Simulation summary

At the optPBE-vdW level, hexagonal AlTa2TiC2 in #194 shows a density of states within about 0.4 eV of the Fermi energy of 0.295 states/eV per atom.

At the PBEsol level, rhombohedral Cu3SeS in #146 shows a density of states within about 0.4 eV of the Fermi energy of 0.687 states/eV per atom, a largest normal-mode wavenumber at the simulation cell's Brillouin-zone center of 276.9 cm⁻¹ and an energy relative to the composition-weighted average of Cu3S2 and Cu3Se2 in their R32 forms of 3.647 meV/atom.

According to optB86b-vdW, tetragonal AlWMoTi3 in #139 has a density of states within about 0.4 eV of the Fermi energy of 1.024 states/eV per atom.

According to r2SCAN, rhombohedral InRu2Nb in #166 (on the lattice of CrRu2In) has a density of states within about 0.4 eV of the Fermi energy of 0.150 states/eV per atom and a largest normal-mode wavenumber at the simulation cell's Brillouin-zone center of 257.7 cm⁻¹.

According to WC, orthorhombic AgZr2Ti in #65 has a density of states within about 0.4 eV of the Fermi energy of 0.910 states/eV per atom.

At the rMS-RPBEl level, orthorhombic Sn2AuAg7Sb2 in #42 shows a density of states within about 0.4 eV of the Fermi energy of 0.312 states/eV per atom.

At the r2SCAN+D3(BJ) level, monoclinic Sc6As2PSe3 in #12 (+2.4% uniaxial strain along [100], other dimensions held) shows a density of states within about 0.4 eV of the Fermi energy of 0.404 states/eV per atom, an elastic strain energy of 6.441 meV/atom and a uniaxial tensile stress (negative in compression) of 4.236 GPa.

According to vdW-DF2, orthorhombic PdTaHfSb3 in #24 has a density of states within about 0.4 eV of the Fermi energy of 0.607 states/eV per atom.

At the r2SCAN level, tetragonal V3NbCo4 in #139 shows a density of states within about 0.4 eV of the Fermi energy of 1.119 states/eV per atom, a largest normal-mode wavenumber at the simulation cell's Brillouin-zone center of 325.2 cm⁻¹ and an energy relative to the composition-weighted average of CoV and CoNb in their P4/mmm forms of 33.15 meV/atom.

According to HSE06, WTlOI4 in C2/m has a density of states within about 0.4 eV of the Fermi energy of 0.324 states/eV per atom.

At the rev-vdW-DF2 level, orthorhombic Ru2Nb3Ta in #38 shows a density of states within about 0.4 eV of the Fermi energy of 0.893 states/eV per atom.

According to LDA, orthorhombic HfInPd2 in #65 has a density of states within about 0.4 eV of the Fermi energy of 0.507 states/eV per atom.

According to r2SCAN, orthorhombic PbSn3Ni in #20 has a density of states within about 0.4 eV of the Fermi energy of 0.477 states/eV per atom and a largest normal-mode wavenumber at the simulation cell's Brillouin-zone center of 184.6 cm⁻¹.

According to r2SCAN+rVV10, Hf2Ti3NbN6 in P-3m1 has a density of states within about 0.4 eV of the Fermi energy of 0.400 states/eV per atom.

According to vdW-DF, tetragonal Ni2ZrB2 in #139 has a density of states within about 0.4 eV of the Fermi energy of 0.579 states/eV per atom.

According to r2SCAN, triclinic Sn2Ge7CSi2 in #1 has a density of states within about 0.4 eV of the Fermi energy of 0.064 states/eV per atom.

According to PBEsol, orthorhombic AlSc3Si2 in #71 has a density of states within about 0.4 eV of the Fermi energy of 0.560 states/eV per atom.

According to r2SCAN, orthorhombic GaMn2Si in #65 has a density of states within about 0.4 eV of the Fermi energy of 0.437 states/eV per atom, a spin polarization near EF of -11.91 % and a maximum atom-resolved spin moment of 2.627 μB.

At the r2SCAN+D3(BJ) level, monoclinic Pt2TaSe4STe in #8 shows a density of states within about 0.4 eV of the Fermi energy of 0.306 states/eV per atom, a largest normal-mode wavenumber at the simulation cell's Brillouin-zone center of 315.7 cm⁻¹ and an energy relative to the composition-weighted average of TaPt2Se5Te and TaPt2S5Te in their Cm forms of 4.779 meV/atom.

According to N12, rhombohedral VTi3C2 in #166 (on the lattice of Ti3TaC2) has a density of states within about 0.4 eV of the Fermi energy of 0.750 states/eV per atom.

At the r2SCAN level, orthorhombic Pt2MnTa in #69 shows a density of states within about 0.4 eV of the Fermi energy of 0.532 states/eV per atom, a spin polarization near EF of -43.05 % and a maximum atom-resolved spin moment of 3.575 μB.

At the PBEsol level, ZrWN2 in P-6 shows a density of states within about 0.4 eV of the Fermi energy of 0.168 states/eV per atom, a G_Hill of 164.1 GPa, a VRH-averaged elastic modulus E of 415.7 GPa, a c11 of 489.3 GPa, a c12 of 208.5 GPa and a c13 of 164.0 GPa.

At the PBEsol level, cubic Al3Ca4LiN6 in #229 shows a density of states within about 0.4 eV of the Fermi energy of 0.176 states/eV per atom, a G_Hill of 36.83 GPa, a VRH-averaged elastic modulus E of 93.63 GPa, a c11 of 124.1 GPa, a c12 of 40.19 GPa and a c44 of 33.75 GPa.

At the r2SCAN level, cubic Sn3Rh4Nb4Sb in #215 (+1% biaxial strain in the (111) plane, other dimensions held) shows a density of states within about 0.4 eV of the Fermi energy of 0.908 states/eV per atom, an elastic strain energy of 4.610 meV/atom and a mean in-plane stress σ∥ (positive = tensile) of 3.641 GPa.